Simulation summary

Within DFT (r2SCAN), Y3InN [Pm-3m] is found to have a density of 5.91 g/cm³, an energy above competing phases of -97 meV/atom, a cohesive energy of 5.09 eV/atom and a states at Fermi level of 0.40 per eV per atom. Mg2WPt9 [P4/mmm] was studied in DFT (r2SCAN), where its bulk modulus equals 230 GPa.